First-principles data

crystal & symmetry & system & method & result \\
\hline
Cu (copper) & Fm$\bar{3}$m, cubic & solute element Ge at the (100)-oriented free surface, (9 $\bar{1}$ 1) vicinal slab, no reconstruction, steps ∥ [011], terraces 11.4 Å across, 1 Ge/7.6 Å of step, Ge-for-Cu substitution in the surface layer at the step foot & PBEsol & height above the unrelaxed step edge -1.51 Å; offset from the unrelaxed step edge towards the lower terrace 1.44 Å; shortest Ge-Cu distance 2.43 Å \\
NiAl (nickel monoaluminide) & Pm$\bar{3}$m, cubic & atomic H adsorbate on the (110)-oriented surface, surface: vicinal (5 4 $\bar{1}$) (no reconstruction), step-edge direction: [1$\bar{1}$1], terrace width: 10.5 Å, coverage: 1 H per 9.9 Å of step, adsorption site: step, coordination: 1 Ni (step edge) + 1 Ni (terrace) & PBEsol & height above the unrelaxed step edge (the lower of its 2 distinct values) 0.87 Å; height above the unrelaxed step edge (the higher of its 2 distinct values) 0.89 Å; offset from the unrelaxed step edge towards the lower terrace (the lower of its 2 distinct values) -1.38 Å; offset from the unrelaxed step edge towards the lower terrace (the higher of its 2 distinct values) -1.10 Å; shortest H-Ni distance 1.65 Å \\
Ru (ruthenium metal) & P6$_3$/mmc, hexagonal & atomic B adsorbate on the (0001)-oriented surface, unreconstructed, with the A step (close-packed, with a square microfacet), on the vicinal (01-19) surface with terraces 10.5 Å wide on average, between A and B steps in turn, one B per 8.1 Å of step, with B at the step, in an fcc hollow, bonded to 2 Ru of the terrace and 1 Ru of the step's edge & PBEsol & height above the unrelaxed step edge 1.20 Å; offset from the unrelaxed step edge towards the lower terrace -1.61 Å; shortest B-Ru distance 2.01 Å \\